Computed values

With r²SCAN+U, we obtain for orthorhombic Mn2SrO3 (No. 36) a ρ_calc of 4.43 g/cm³.
Calculations on hexagonal BaRbSb (No. 194) with r2SCAN yield a volume of 40.6 Å^3/atom.
Calculations on cubic Be3Cu12Si4 (No. 220) (start: r²SCAN) with G0W0 from r²SCAN yield a hot-electron lifetime at 2 eV (G0W0) of 19.3 fs, a hot-electron inelastic mean free path at 2 eV calculated with G0W0 of 9.6 nm, a G0W0 hole lifetime at 2 eV of 18.0 fs, an inelastic mean free path (IMFP) of 2 eV holes from G₀W₀ of 4.5 nm and a hot-electron inelastic mean free path at 5 eV calculated with G0W0 of 1.6 nm.
With r2SCAN, we obtain for the rhombohedral TcZr8(10-10) surface (No. 148) a surface energy per unit area of 1.72 J/m².
Calculations on hexagonal Re2Nb3N4 (No. 194) with r2SCAN yield a rigidity modulus of 229 GPa and an elastic modulus of 567 GPa.
Calculations on the (311) surface of Lu2CdO4 (Fd-3m) with r2SCAN yield a surface energy per unit area of 1.42 J/m².
With r2SCAN, we obtain for monoclinic ordered Cs3CuSiTe3.5Se0.5 (No. 6) a bulk modulus B of 11 GPa.
With HSE06 with spin-orbit coupling, we obtain for monoclinic HgCu2SiTe2S2 (No. 5) a Rashba contribution to the spin texture at the valence band edge (HSE06) of 33 %.